First-principles data

We ran at 0 K, r2SCAN+rVV10 on tetragonal Mg1 Te2 Zn1 (space group P4̄m2) and found that its largest component of the clamped Pockels tensor is 2.91 pm/V, its n³r^S in the optimum orientation is 45.6 pm/V and its max. n³r^S/ε (ε parallel to the field) is 5.22 pm/V.
When NaTaSi2O7·3H2O (space group P1) is calculated with at 0 K, r2SCAN, the largest component of the clamped Pockels tensor is 22.66 pm/V, the highest clamped EO figure of merit n³r is 122.5 pm/V and the clamped n³r/ε in the optimal direction (ε parallel to the applied field) is 8.98 pm/V.
We ran at 0 K, the Pockels tensor on orthorhombic sodium aluminum tetrafluoride (space group Cmcm) and found that its largest component of the clamped Pockels tensor is 0.00 pm/V, its max. n³r^S/ε (ε parallel to the field) is 0.00 pm/V and its n³r^S in the optimum orientation is 0.0 pm/V.
We ran at 0 K, r2SCAN+rVV10 on rhombohedral Li1 Na1 Nb2 O6 (space group R3) and found that its largest component of the clamped Pockels tensor is 30.61 pm/V, its n³r^S in the optimum orientation is 314.3 pm/V and its max. n³r^S/ε (ε parallel to the field) is 11.55 pm/V.
When tetragonal As4 Mg1 Si2 Zn1 (space group I4̄) is calculated with at 0 K, r2SCAN, the largest component of the clamped Pockels tensor is 3.14 pm/V, the n³r^S in the optimum orientation is 98.0 pm/V and the max. n³r^S/ε (ε parallel to the field) is 8.26 pm/V.
When Na2LiScH6 (space group R3) is calculated with at 0 K, r2SCAN, the largest component of the clamped Pockels tensor is 2.80 pm/V, the n³r^S in the optimum orientation is 18.4 pm/V and the max. n³r^S/ε (ε parallel to the field) is 0.90 pm/V.
We ran at 0 K, r2SCAN+rVV10 on LiAlSnSe4 (space group I-4) and found that its largest component of the clamped Pockels tensor is 5.31 pm/V, its highest clamped EO figure of merit n³r is 72.7 pm/V and its clamped n³r/ε in the optimal direction (ε parallel to the applied field) is 8.86 pm/V.
When trigonal Li1 Mg2 Te3 Tl1 (space group P3m1) is calculated with at 0 K, r2SCAN, the largest component of the clamped Pockels tensor is 8.22 pm/V, the highest clamped EO figure of merit n³r is 112.6 pm/V and the max. n³r^S/ε (ε parallel to the field) is 10.98 pm/V.
When orthorhombic silver metaniobate (space group Pmc2₁) is calculated with at 0 K, r2SCAN, the largest component of the clamped Pockels tensor is 70.80 pm/V, the n³r^S in the optimum orientation is 1054.9 pm/V and the max. n³r^S/ε (ε parallel to the field) is 11.78 pm/V.
When orthorhombic As1 Cl2 Li5 S4 (space group Amm2) is calculated with at 0 K, r2SCAN, the largest component of the clamped Pockels tensor is 4.96 pm/V, the max. n³r^S/ε (ε parallel to the field) is 3.91 pm/V and the n³r^S in the optimum orientation is 38.5 pm/V.
We ran at 0 K, r2SCAN+rVV10 on tetragonal Ag1 Al1 S4 Sn1 (space group I4̄) and found that its largest component of the clamped Pockels tensor is 4.44 pm/V, its highest clamped EO figure of merit n³r is 58.7 pm/V and its clamped n³r/ε in the optimal direction (ε parallel to the applied field) is 7.36 pm/V.
When YAl2AsSe6 (space group Pc) is calculated with at 0 K, r2SCAN+rVV10, the largest component of the clamped Pockels tensor is 1.94 pm/V, the n³r^S in the optimum orientation is 33.2 pm/V and the max. n³r^S/ε (ε parallel to the field) is 2.53 pm/V.